First-principles data

Formula & System & Theory & Remark & Saturation coverage (until sites run out or further molecules gain over 0.6 eV less than the first) [molecules per nm²] \\
\hline
a-HfO$_2$ with an OH site density of 6.7 sites/nm² & inhibitor layer of bis(dimethylamino)dimethylsilane (bound by SiMe2(NMe2)2 + H* → SiC4H12N* + C2H7N), 1.19 nm² cell & HSE06-D3(BJ)//r2SCAN+rVV10 & r2SCAN+rVV10 missed its lab check on layers' densities and losses; one patch of a glass that a learned potential made; sensitive to the site; the full layer is bonded otherwise than a lone molecule & 1.7 \\